DFT results

HSE06 ΔSCF on r2SCAN+rVV10 geometries run on hydroxylated hexagonal La2O3(0001) (10.0 OH/nm²), C atom (in C5H7O2; bonded to 3 H and C; one of 2 alike) of reacted acetylacetone (enol) (split into C5H7O2 (on La) and H (on O)), 0.83 nm⁻² coverage (remark: not checked against measurements; one of several forms of this termination; the surface is metastable, as it has a lower form; other products may be lower; a little less sure, as it converged slowly) finished: carbon 1s core-level shift relative to C bonded to 3 H and C in acetylacetone vapour, averaged over 2 such atoms = -1.87 eV